Computed values

## FrRb4H5 (Immm), O substituting for H (site 1 of 3), 1 in 15
DD-RSH-CAM results
calculated gap between filled and empty levels: 4.869 eV
net spin moment of the cell: 1 μB
largest spin moment on one atom: 0.776 μB

## MgLaSn (P4/nmm), neutral La vacancy, 24-atom cell, from the pure elements
SevenNet-0 (machine-learned potential) results
defect formation energy: 1.8 eV